Calculated properties

Formula & Space group & Theory & Elastic shear modulus [GPa] & Young's modulus (Y) [GPa] \\
\hline
ThTeSe & P$\bar{6}$2m & r2SCAN+rVV10 & 39 & 101 \\
Nb$_{4}$MnAlSi$_{2}$ & I4/mcm & r2SCAN meta-GGA & 81 & 211 \\
CuSO$_{3}$F & C2/m & r2SCAN meta-GGA & 6 & 16 \\
Co$_{4}$Ni$_{5}$Pt$_{9}$ & Cmmm & r2SCAN meta-GGA & 99 & 260 \\
Sr2FeScO5 & P21/c & r2SCAN+U & 40 & 104 \\
BeGaAsTe & R3m & r2SCAN+rVV10 & 44 & 109 \\
Ba3AgS2 & Cmcm & r2SCAN+rVV10 & 19 & 48 \\
La$_{5}$RhTe$_{4}$ & P4/nmm & DFT (PBEsol) & 25 & 66 \\
Sr2Ca2NiFeMo2O12 & P21/c & r2SCAN meta-GGA & 73 & 191 \\
Ti$_{4}$W$_{8}$Au$_{3}$ & I4/mmm & DFT (PBEsol) & 104 & 271 \\
HfGeTe & P4/nmm & DFT (PBEsol) & 69 & 171 \\
Nb$_{2}$C & P$\bar{3}$m1 & r2SCAN+rVV10 & 101 & 265 \\
PbGa$_{2}$O$_{4}$ & Ama2 & r2SCAN meta-GGA & 34 & 88 \\
ZnIn$_{3}$Al$_{3}$SnN$_{8}$ & P1 & r2SCAN+rVV10 & 83 & 213 \\
Hf$_{5}$Ti$_{2}$N$_{8}$ & C2/m & r2SCAN meta-GGA & 179 & 437 \\
Ge$_{3}$Si$_{9}$N$_{16}$ & P$\bar{6}$ & r2SCAN meta-GGA & 119 & 306 \\
Rb$_{3}$MnRh$_{2}$Hf$_{4}$O$_{14}$ & P$\bar{1}$ & r2SCAN meta-GGA & 27 & 72 \\
CuHgInTe3 & Cm & r2SCAN+rVV10 & 18 & 48 \\
Co$_{8}$Al$_{7}$ & P$\bar{3}$m1 & r2SCAN meta-GGA & 130 & 318 \\
Ta$_{5}$S$_{2}$ & I4/mmm & r2SCAN meta-GGA & 53 & 132 \\
Pb5Hf4ZrO15 & R3m & r2SCAN meta-GGA & 66 & 171 \\
Mn$_{3}$Sb & P6$_{3}$/mmc & r2SCAN meta-GGA & 36 & 91 \\
Ba$_{2}$SrO$_{2}$(O$_{2}$) & P4/nmm & r2SCAN meta-GGA & 40 & 103 \\
AgBiTe$_{2}$ & R$\bar{3}$m & r2SCAN+rVV10 & 21.3 & 56.7 \\